## the aqueous cleavage of the Si-Si bond of SiH3-SiH3 (a cluster model of silicon) by water (helped by NH3), 3 further explicit waters, etchant at 1 mol/L, associative path
r²SCAN-D4/SMD//B3LYP-D4 results
remark: this method missed its lab check; the change with temperature is unreliable
log10 of the Eyring rate constant per bond (s⁻¹) at 80 °C and 1 M etchant: -0.8

## gas-phase ion-pair formation e⁻ + tBuF → tBu⁺ + F⁻ + e⁻, parent molecule: tert-butyl fluoride
CCSD(T)//ωB97X-D3(BJ) results
remark: not checked against measurements
0 K thermochemical threshold energy: 8.44 eV

## monoclinic HfO₂, Al-on-Hf substitution, charge 0, spin 1/2, about C1 symmetry, nucleus: Hf with 7 O at 2.04 to 2.29 Å, 2.29 Å from the atom with the most spin
HSE06 results
remark: a lower, rearranged state exists
atomic spin population (Voronoi partitioning): -0.011 electrons
p-orbital spin population in the atom's PAW sphere: -0.001 electrons
N_d↑ − N_d↓ in the atom's PAW sphere: -0.010 electrons

## amorphous Si3N4 with 4.3 F and 4.3 NH per nm², aniline adsorbed, 1.16 nm² cell
rev-vdW-DF2//r²SCAN+rVV10 results
remark: not checked against measurements; one patch of a glass that a learned potential made; the slab has a lower form
adsorption energy for molecular (undissociated) adsorption, negative if favourable: -0.84 eV

## Ta at the (21-31) twin boundary in hcp Ru, substituting on the most open Ru site, one solute atom per 0.93 nm²
r²SCAN results
remark: this method missed its lab check
segregation energy relative to a substitutional site in bulk Ru (negative = favorable segregation): -0.58 eV

## clean (100) surface of TiN, MoCl5 adsorbed, 1.16 nm² surface unit cell, gas-phase pressure of 10 Pa
transition-state theory on r²SCAN+rVV10 results
remark: not checked against measurements
log10 θ_eq of the intact molecule at 250 °C, neglecting reactions: 0.0

## beta-Ga2O3 [C2/m], Mg on Ga's site next to interstitial H, charge +1, spin 1/2, on the Ga site with 6 O at a mean 2.00 Å, about C1 symmetry, nucleus: Mg with 6 O at 1.97 to 2.18 Å, part of the defect, 2.13 Å from the atom with the most spin
HSE06 results
²⁵Mg NQCC: -10.1 MHz
asymmetry of the EFG tensor: 0.63
atomic spin population (Voronoi partitioning): -0.004 electrons
s-orbital spin population in the atom's PAW sphere: -0.001 electrons
p-orbital spin population in the atom's PAW sphere: -0.001 electrons

## OH-terminated amorphous SiO₂ (4.1 OH nm⁻²), reaction O-H* + RuO4 → O-RuO3(OH)*, 1.45 nm² surface unit cell, gas-phase pressure of 10 Pa
transition-state theory on rev-vdW-DF2//r²SCAN+rVV10 results
remark: this method missed its lab check on sticking probabilities; one patch of a glass that a learned potential made; the slab has a lower form
Arrhenius activation energy for reaction from the adsorbed state (250 °C): 1.06 eV
common logarithm of the forward reaction rate coefficient (per second, from the adsorbed state) at 250 °C: 0.8
decadic logarithm of the reverse reaction rate constant, k in s⁻¹, at 250 °C: 12.4
log10 of the one-way (forward) rate per site in s⁻¹ at 250 °C, with no reverse reaction: -6.4